Compound; Symmetry; Method; Result
calcium thiosilicate (010) surface; Pnma; r2SCAN meta-GGA; E_surf 0.7 J/m2
La4W6O23Te; P1; HSE06 hybrid DFT; V/N 16 Å³/atom
MnFe2Ge2; Pmma; r2SCAN meta-GGA; formation energy per atom 0.0 eV/atom
SrPd2Si2; I4/mmm; r2SCAN meta-GGA; formation energy per atom -0.8 eV/atom